One N2 molecule in amorphous-phase SiO2 (at one cell's bottleneck, in a ring of 7 Si and 7 O atoms, centred 2.08 Å from the nearest atom of the undisturbed glass, closest contact N to O 2.65 Å) was studied in PBE0-D3(BJ) on r2SCAN+rVV10 geometries (remark: not checked against measurements; a learned potential made the glass), where its energy barrier for permeation from the gas phase to the highest saddle point on the most favourable path through the glass equals 0.89 eV and its migration barrier from the lowest-energy site to the highest saddle point on the most favorable path through the glass equals 1.16 eV.